Q: What does r2SCAN+rVV10 give for NiBi₂SnO₆ in Cm (remark: not the ground state)?
A: The max. atomic spin moment m_s is 1.643 μ_B.